Calculated properties

* cubic Ba4AgSb3O12 (space group Im-3m, No. 229): DFT (r2SCAN) bulk modulus B 129 GPa
* ScCrCo2Sb2 (space group Pmn21): DFT (r2SCAN) minimum chromium–cobalt bond distance d_min 2.37 Å, minimum cobalt–antimony bond distance d_min 2.52 Å, minimum scandium–cobalt bond distance d_min 2.63 Å
* monoclinic LaPd8P2 (space group C2/m, No. 12): DFT (r2SCAN) elastic tensor component C46 -8.3 GPa
* tetragonal TiV2Mn3 (space group P4/mmm, No. 123): DFT (r2SCAN) magnitude of e²qQ/h at the V site 0.312 MHz, highest zero-field quadrupole resonance frequency of the V nuclei 0.067 MHz
* tetragonal NdMn4Al8 (space group I4/mmm, No. 139): DFT (r2SCAN) largest local spin moment inside an atomic sphere, neglecting 4f moments 2.86 Bohr magnetons, energy difference E_non-AM − EAM between the most stable non-altermagnetic and altermagnetic orders -58 meV per magnetic atom
* monoclinic PbZnUO5 (space group C2/c, No. 15): DFT (r2SCAN) minimum zinc–oxygen bond distance d_min 1.95 Å, minimum uranium–oxygen bond distance d_min 1.99 Å, minimum lead–oxygen bond distance d_min 2.39 Å
* monoclinic NH4BAsO4F (space group Cc, No. 9): r²SCAN+rVV10 F 2p orbital occupancy per atom 5.6, occupied F 2p band center relative to the valence band maximum -3.04 eV
* SrPdAsO6 (space group P312): DFT (r2SCAN) (remark: metallic, and in good metals electrons carry most of the heat) Pugh ratio (K/G) 2.40, longitudinal wave velocity 5.86 km s⁻¹, vt 3.03 km s⁻¹, Debye-averaged speed of sound 3.40 km s⁻¹, characteristic Debye temperature Θ 428 K, glass limit of κ_lat 1.2 W/m-K
* orthorhombic FeInO3 (space group Pnma, No. 62): r²SCAN+U VB1–VB2 splitting in the spin channel of the VBM 0.00 eV
* Na3NiCo3O8 (space group R-3m): r²SCAN+U G 87.6 GPa, Young's modulus E 217 GPa, lateral contraction ratio ν 0.24, mass per unit volume 4.87 g/cm^3, bulk modulus of elasticity 130 GPa, universal elastic anisotropy index 1.2
* tetragonal NaSe2 (space group I-42d, No. 122): r²SCAN+rVV10 elastic tensor component C11 37.7 GPa, elastic tensor component C12 14.2 GPa, elastic tensor component C13 17.8 GPa, elastic tensor component C33 31.9 GPa, elastic tensor component C44 10.3 GPa, elastic tensor component C66 9.2 GPa
* tetragonal Ta4GeB (space group P4/mcc, No. 124): DFT (r2SCAN) B 2p orbital occupancy per atom 2.6, mean energy of the filled boron 2p states measured from the Fermi level -3.79 eV